First-principles data

r²SCANh predicts that MgBeSn2P4 (magnesium beryllium tin phosphide) (No. 82) has a formation energy per atom of -0.34 eV atom⁻¹.
r²SCAN gives Cd2In2O5 (R3m) a lattice thermal conductivity along the most conductive direction at room temperature (BTE, r2SCAN) of 6.39 W/mK.
an optimally tuned hybrid (PBE-based) gives CsCu5S3 (cesium copper sulfide) (No. 51) a tuned short-range Fock exchange fraction α of 23.9 % and a Wannier spread Ω of the orbital used for tuning of 0.59 Å².
r²SCAN gives the (010) surface of Ag2InGaO4 (C2/m) an E_surf of 0.95 J m⁻².
Boltzmann equation in r²SCAN predicts that GeSi2O6 (No. 5) (temperature: 300) has a Tr(κ_L)/3 at room temperature from DFT (r2SCAN) and the Boltzmann transport equation of 6.35 W/mK, a smallest principal value of the lattice thermal conductivity tensor at room temperature calculated with the r²SCAN functional of 4.58 W/mK, a κ_L,max/κ_L,min (r2SCAN, 300 K) of 1.95, a mean fractional phonon linewidth ⟨Γ/ω⟩ at room temperature from r²SCAN of 1.7 % and an off-diagonal share of the lattice thermal conductivity at room temperature from r2SCAN Boltzmann transport of 3.89 %.
HSE gives BaCa2MgSi2O8 (P-3) a theoretical energy band gap of 6.93 eV.
r²SCAN predicts that Hf9W4As (hafnium tungsten arsenide) (No. 194) has an elastic shear modulus of 72 GPa and an E of 187 GPa.
r²SCAN gives the Ba-Ca-Ga compound Ba3CaGa3 (No. 194) an average volume per atom of 33.9 Å3/atom.
r²SCAN gives CdGa4Sb4Se (No. 160) an elastic shear modulus of 30 GPa and an E of 76 GPa.
HSE predicts that Nd2Te4O11 (No. 15) (remark: 4f levels left out) has a theoretical energy band gap of 4.76 eV.
r²SCAN, initial state alone predicts that CaAl2O4 (monocalcium aluminate) (No. 11) (element: O) has an average oxygen 1s XPS binding energy (initial-state estimate) of 526.02 eV and a maximum O 1s BE difference between sites (initial-state estimate) of 0.42 eV.
r²SCAN+U predicts that Ni2Co(PO4)2 (No. 4) has a density of 4.31 g/cm3 and a decomposition energy (negative if stable) of 2 meV per atom.
HSE06, on the structure from r²SCAN gives Mn3Si2Se6 (No. 163) an electronic contribution to the relative permittivity at the HSE06 level of 7.06.
r²SCAN predicts that Cu3Sb (tricopper antimonide) (No. 225) has a density of 8.84 g/cm3, a decomposition energy (negative if stable) of 210 meV per atom, a cohesive energy per atom of 3.35 eV atom⁻¹ and a DOS at the Fermi level of 0.26 per eV per atom.
HSE predicts that Zn4BeS5 (zinc beryllium sulfide) (No. 82) (temperature: 300) has a HSE06 lattice thermal conductivity κ_lat in the c direction at room temperature from the phonon Boltzmann equation of 17.38 W/mK.
HSE predicts that GaGeO3 (No. 162) has a theoretical E_g^dir of 3.86 eV and a theoretical band-gap energy (incl. SOC) of 3.86 eV.